{"formula": "amorphous InGaZnO4", "case": "O atom (bonded to 3 In and 1 Zn; 3.64 Å from the defect) at interstitial H (charge -1; as a hydroxyl; nearest metals Ga at 2.7 Å, In at 2.8 Å, In at 2.8 Å, Zn at 2.9 Å and In at 2.9 Å)", "xc": "LAK on r²SCAN geometries", "remark": "such values missed their lab check; a learned potential made the glass; it may ionize in a larger cell; metals trap two of the electrons, and in HSE06 such forms are almost never as stable as charge +1", "NQCC C_Q for ¹⁷O [MHz]": 2.03}